DFT results

A Ga atom (bonded to 4 O; 3.86 Å from the defect) at an O vacancy (charge 0; the missing O was bonded to 2 Ga and 1 Zn; nearest metals Ga at 1.5 Å, Ga at 1.5 Å, Zn at 2.3 Å, Ga at 2.9 Å and Ga at 3.3 Å) in amorphous Ga-Zn-O with Ga:Zn = 2:1 was studied in r²SCAN (remark: not checked against measurements; a learned potential made the glass; with the core hole its sign may differ), where its initial-state Ga 1s binding-energy shift (relative to its element's mean in the defect-free film) equals -0.09 eV and its initial-state Ga 1s binding-energy shift (relative to the same atom without the defect) equals 0.07 eV.
the gas-phase reaction CH2CCHNCH2 → CH2CCH + CH2N was studied in ωB97M(2)//PBE0-D3(BJ) (remark: not checked against measurements), where its reaction enthalpy at 298 K equals 271.3 kJ/mol.
Within DD-PBE0 on HSE06 geometries, Ti_Si–Si_C in 4H-CSi (4H polytype, charge +3, spin 1/2, on the quasi-cubic site of C and the quasi-cubic site of Si, about Cs symmetry, nucleus: Si with 3 C at 1.78 to 1.88 Å and 1 Ti at 2.25 Å, 2.25 Å from the atom with the most spin) (remark: the ground state is unsure; the isotropic part lacks core polarization) is found to have an isotropic ²⁹Si hyperfine coupling a of 16.1 MHz and an axial ²⁹Si hyperfine coupling b (A∥ = a + 2b) of 2.87 MHz.
One impact of a neutral 25 eV Ne atom on Si(100)-(2×1), with one H on each dimer atom (incident along the normal, on a line that passes 1.92 Å from Si 1.2 Å below the top and 0.14 Å from Si 2.5 Å below the top, slab at 0 K, depths below the host's highest atom, negative above it) was studied in r2SCAN molecular dynamics (remark: one trajectory, not a mean), where its gain in potential energy (at 27.1 fs) equals 16.02 eV, its gain in potential energy (at 35.1 fs) equals 8.49 eV, its gain in potential energy (at 69.8 fs) equals 15.39 eV, its gain in potential energy (at 105 fs) equals 17.45 eV, its gain in potential energy (at 140.2 fs) equals 17.61 eV and its gain in potential energy (at 175.4 fs) equals 13.19 eV.
Within r2SCAN-D4/SMD//B3LYP-D4, titanium–oxygen bond rupture by the combined action of HF and H₃O⁺ in water for the Ti(OSiH₃)₂(OH)–OSiH₃ cluster representing titanium silicate (route starting with metal binding of the new group, in 1 M pre-associated etchant with 3 extra explicit solvent waters) (remark: this method missed its lab check; the change with temperature is unreliable; the metal has fewer neighbors than in many solids, so may react far more easily than its film; the metal may hold too few waters; ωB97M-V's barriers on metals are below measured ones; forms with a further bridge, which can be much lower, were left out) is found to have a log10 of the Eyring rate per bond in s⁻¹ (80 °C, 1 mol/L of preassociated etchant) of 8.2.
A Ce_B center in monoclinic Al₇BN₈ in Cm, #8 (chemically ordered alloy) was studied in HSE (remark: not checked against measurements), where its zero phonon line (electron capture at charge +1) equals 2.90 eV, its relaxation energy (electron capture at charge +1) equals 0.82 eV, its mean phonon energy (electron capture at charge +1) equals 88 meV, its lower bound on the Huang Rhys factor (electron capture at charge +1) equals 9.3, its classical barrier to nonradiative capture (electron capture at charge +1) equals 1.32 eV and its emission peak if radiative (electron capture at charge +1) equals 2.08 eV.
Within r²SCAN, rhombohedral (R3m) InGaZnO₄ in which 6.25% of the Zn is replaced by Sc ([Sc] = 7.7×10²⁰ cm⁻³) (ordered uncharged dopants in a crystal with separate gallium and zinc layers, r2SCAN-optimized lattice of the undoped material, spin-orbit effects ignored) (remark: not checked against measurements) is found to have a dopant scattering potential for electrons (rms matrix element times cell volume, between states 0.60 Å⁻¹ apart and 1.09 eV from the band edge) of 14 eV Å³.
Within DD-r2SCAN, a Sr_Hf center in ordered Hf₀.₅Zr₀.₅O₂ in Pc, #7 (total magnetization (μB): 0 for q = 0, 1 for q = -1) (remark: a lower electronic state was found; one charge is never the lowest (negative U); the host also self-traps holes; from an extrapolated curve; such barriers missed their lab check, and real ones can be far lower) is found to have a Marcus capture barrier (hole capture at charge -1) of 0.24 eV.